formula; space group; case; method; result
Co(OH)2; C2/m; (001)-oriented surface, top layer H, then O, from the bulk band edges; r²SCAN+U+rVV10; conduction band minimum below the vacuum level 0.12 eV
Sr2Sb; I4/mmm; (001)-oriented surface, top layer Sr, then Sb; r²SCAN+rVV10; vertical relaxation of surface strontium (negative towards the centre of the slab) -0.09 Å